Simulation summary

Formula & Space group & Case & Theory & Remark & Result & measured \\
\hline
Ca2AsH & P4/mmm & - & DFT-PBEsol & - & lattice constant a 4.708 Å; lattice constant c 3.843 Å; density 3.042 g/cm³; mean distance to the nearest neighbour 2.525 Å; mean distance from Ca to its 2 nearest neighbours 2.354 Å & - \\
ordered Ge0.4Si0.6 & R3m & substitutional Al impurity at the Si site (AlSi) (site 5 of 6), 1/24 substitution & DFT-PBE & - & substitution energy 0.40 eV & - \\
ScInN2 & C2/m & neutral Sc-on-In antisite, 32-atom cell & DFT-PBEsol & - & mean outward shift of the defect site's first shell of neighbours -0.052 Å; largest shift of a host atom 0.083 Å & - \\
Ga3PAsSb & P3m1 & substitutional Sn impurity at the Ga site (SnGa) (next to 1 As and 3 P), 1/12 substitution & revPBE & doubtful: it includes the strain energy of another functional's geometry & substitution energy 0.88 eV & - \\
ordered In0.5Ga0.25Al0.25Sb0.625As0.375 & Pm & - & PET-OMAD-S (machine-learned potential) & - & volume 29.2 Å³ per atom & - \\
ordered SnS0.5Se0.5(100) surface & Pmn2_1 & film thickness 8.2 Å & RPBE & - & ionization energy 4.96 eV & - \\
AgHF2 & R-3m & - & HSE06@PBE & - & calculated widest gap near the Fermi level 3.702 eV; calculated gap between filled and empty levels 3.702 eV & - \\
ordered GaP0.4As0.4Sb0.2 & I-4m2 & - & DFT-PBE & - & electron effective mass 0.05 electron masses & - \\
SrTiO3 & R3m & - & DFT-PBE & - & lattice constant a 5.581 Å; lattice constant c 6.859 Å; density 4.940 g/cm³; mean distance to the nearest neighbour 2.059 Å; mean distance from Sr to its 12 nearest neighbours 2.796 Å & SrTiO3 (tausonite, cubic perovskite, Pm-3m): density = 5.12 g/cm³ \\
Cr2NCl & P3m1 & - & DFT-PBE & doubtful & density of states within about 0.2 eV of the Fermi level 1.095 states/eV per atom; mean Fermi velocity 1.443 10⁵ m/s & - \\
ordered Sn0.5Ge0.5O2(100) surface & I-4m2 & film thickness 5.8 Å & DFT-r2SCAN & - & mean distance to the nearest neighbour 1.879 Å; distance between the film's outermost nuclei 5.017 Å; shortest distance between two atoms 1.735 Å & - \\
L12 NaPb3(111) surface & - & film thickness 11.2 Å & PET-OMAD-S (machine-learned potential) & - & surface energy 0.27 J/m² & - \\
rock-salt cesium chloride(001) surface & Fm-3m & film thickness 13.8 Å & r2SCAN+D3(BJ) & doubtful: it includes the strain energy of another functional's geometry & surface energy 0.15 J/m² & - \\
ordered GaTe0.5Se0.5 & P3m1 & - & PET-OMat-S+D3(BJ) (machine-learned potential) & - & formation energy -0.41 eV per atom & - \\
ordered Cd0.5Hg0.5S0.5Se0.5(11-20) surface & P3m1 & film thickness 4.2 Å & revPBE & - & ionization energy 5.52 eV & - \\
B2 ruthenium aluminide(110) surface & - & film thickness 8.4 Å & DFT-PBE & doubtful: it includes the strain energy of another functional's geometry & surface energy 2.21 J/m² & - \\